Calculated properties

With r²SCAN, we obtain for CeN2STa (P4mm) a formation energy per atom of -1.68 eV per atom.
With r²SCAN, we obtain for Cu5MnZn6 (Immm) a formation energy per atom of -0.09 eV per atom.
When Tl2SeO4 (Pnma) is measured, the formation enthalpy is -151 kcal/mol (298 K). With r²SCAN, we obtain for β-K2SO4-type thallium selenate a formation energy per atom of -0.91 eV per atom.
Calculations on Co2NRuZn (P4/mmm) with r²SCAN yield a formation energy per atom of 0.00 eV per atom.
Calculations on Hf2PdZn16 (R3m) with r²SCAN yield a formation energy per atom of -0.19 eV per atom.
Calculations on KCd3Cl7·4H2O (P21/m) with r²SCAN+rVV10 yield a formation energy per atom of -1.33 eV per atom.
With r²SCAN, we obtain for AlNb5Ta6 (Immm) a formation energy per atom of -0.03 eV per atom.
With r²SCAN, we obtain for Ir5Sc6 (Immm) a formation energy per atom of -1.04 eV per atom.